formula  system  functional  remark  result
adsorbate-free AlN(10-10)  ordered monolayer of the phosphonic acid C12H27O3P (R-PO(OH)2 → RPO3H* + H*, R = dodecyl, H* on a surface anion), 1-molecule cell, 3.24 molecules/nm²  optB88-vdW on rev-vdW-DF2 geometries  not checked against measurements; protons moved, so the layer isn't quite the equation's product  average reaction energy per adsorbate (uncoated surface and gas as reference, negative = favourable) -7.97 eV
clean Mo(110)  ordered monolayer of the phosphonic acid C11H26NO3P (R-PO(OH)2 → RPO3H* + ½ H2, R = 11-aminoundecyl), 1-molecule cell, 4.77 molecules/nm²  r2SCAN+rVV10 on rev-vdW-DF2 geometries  not checked against measurements  average reaction energy per adsorbate (uncoated surface and gas as reference, negative = favourable) -4.06 eV; φ (uncoated substrate) 4.76 eV